Simulation summary

When BaCa15S16 (Im-3m) is calculated with r²SCAN, the crystallographic density Dx is 2.73 g/cm3, the energy above the convex hull of competing phases is 22 meV atom⁻¹ and the cohesive energy (E_coh) is 4.95 eV/atom.

We ran r²SCAN on Ca2MgIr2 (Immm) (no spin) and found that its crystallographic density Dx is 7.59 g/cm3, its cohesive energy (E_coh) is 4.45 eV/atom and its DOS at the Fermi level is 0.841 per eV per atom.

We ran r²SCAN on YCu26 (Fm-3m) and found that its crystallographic density Dx is 8.89 g/cm3, its energy above the convex hull of competing phases is 83 meV atom⁻¹, its cohesive energy (E_coh) is 3.86 eV/atom and its DOS at the Fermi level is 0.28 per eV per atom.

In experiments on TaBO4 (I41/amd), the density is 7.86 g/cm³ (behierite). We ran r²SCAN on behierite (TaBO4) and found that its crystallographic density Dx is 8.00 g/cm3, its energy above the convex hull of competing phases is -64 meV atom⁻¹ and its cohesive energy (E_coh) is 7.14 eV/atom.

We ran r²SCAN+rVV10 on LiRhGa2 (Fm-3m) and found that its crystallographic density Dx is 7.72 g/cm3, its energy above the convex hull of competing phases is -11 meV atom⁻¹, its cohesive energy (E_coh) is 3.95 eV/atom and its DOS at the Fermi level is 0.34 per eV per atom.

Measurements on TaB2 (P6/mmm) find a density of 12.54 g/cm³ (hexagonal, theoretical density from lattice) and a cohesive energy of 7.37 eV per atom (hexagonal, atomization energy from thermochemical data at 298 K). We ran r²SCAN+rVV10 on AlB2-type TaB2 and found that its crystallographic density Dx is 12.34 g/cm3, its energy above the convex hull of competing phases is 60 meV atom⁻¹, its cohesive energy (E_coh) is 7.63 eV/atom and its DOS at the Fermi level is 0.31 per eV per atom.

When Sr2AgO2Br (R-3m) is calculated with r²SCAN+rVV10, the crystallographic density Dx is 4.79 g/cm3, the energy above the convex hull of competing phases is 20 meV atom⁻¹ and the cohesive energy (E_coh) is 4.57 eV/atom.

When Ca2Ir2Cd (Immm) is calculated with r²SCAN, the crystallographic density Dx is 8.80 g/cm3, the energy above the convex hull of competing phases is 71 meV atom⁻¹, the cohesive energy (E_coh) is 4.30 eV/atom and the DOS at the Fermi level is 0.46 per eV per atom.

We ran r²SCAN+rVV10 on SrGaGeH (P3m1) and found that its crystallographic density Dx is 5.08 g/cm3, its energy above the convex hull of competing phases is -51 meV atom⁻¹ and its cohesive energy (E_coh) is 3.45 eV/atom.

We ran r²SCAN+rVV10 on Mo2OsB2 (Pnnm) and found that its crystallographic density Dx is 12.15 g/cm3, its energy above the convex hull of competing phases is 53 meV atom⁻¹, its cohesive energy (E_coh) is 7.02 eV/atom and its DOS at the Fermi level is 0.56 per eV per atom.

We ran r²SCAN on Ga27SbAs26 (F-43m) and found that its crystallographic density Dx is 5.29 g/cm3, its energy above the convex hull of competing phases is 5 meV atom⁻¹ and its cohesive energy (E_coh) is 3.29 eV/atom.

When Na7Lu8PtS16 (P1) is calculated with HSE06, the crystallographic density Dx is 5.36 g/cm3 and the energy above the convex hull of competing phases is 62 meV atom⁻¹.